Calculated properties

crystal, symmetry, functional, imaginary part of the interband dielectric function at 0.5 eV, imaginary part of the interband dielectric function at 0.75 eV, imaginary part of the interband dielectric function at 1 eV, imaginary part of the interband dielectric function at 1.25 eV, imaginary part of the interband dielectric function at 1.5 eV, imaginary part of the interband dielectric function at 2 eV
TaLiH4, P4/mmm, r2SCAN meta-GGA, 15, 14, 15, 15, 19, 13